Calculated properties

compound & space group & system & functional & r_min(Ir–N), charge state q = -1 [Å] & off-center displacement of Ir (charge state -1) [Å] & r_min(Ir–N), charge state q = -2 [Å] & off-center displacement of Ir (charge state -2) [Å] \\
\hline
BN & F-43m & Ir on B's site & r2SCAN & 1.92 & 0.00 & 1.92 & 0.11 \\